Computed values

formula  theory  nearest-neighbor S distance at the lowest-energy site [Å]  elevation above the unadsorbed surface's outermost atom at the energetically lowest site [Å]  Bader charge at the lowest-energy site [e]  absolute Hirshfeld spin moment of the adatom at its most stable site [μ_B]
single Ru adatom on monolayer MoS2 under 1.5% of biaxial tension  r²SCAN+rVV10  2.25  1.19  0.43  1.32